Calculated properties

## amorphous In-Ga-Zn-O (In:Ga:Zn = 5:1:3), Ga atom (bonded to 4 O; to 5 O without the defect; 3.56 Å from the defect) at an O vacancy holding one H (charge -1; as H on metal; the missing O was bonded to 2 In and 2 Zn; nearest metals In at 1.7 Å, In at 2.0 Å, Zn at 2.3 Å, Zn at 2.9 Å and Ga at 3.6 Å)
r²SCAN results
remark: such values missed their lab check; a learned potential made the glass; it may ionize in a larger cell; metals trap two of the electrons, and in HSE06 such forms are almost never as stable as charge +1
quadrupole interaction constant C_Q of the ⁷¹Ga nucleus: 9.1 MHz
quadrupolar asymmetry: 0.63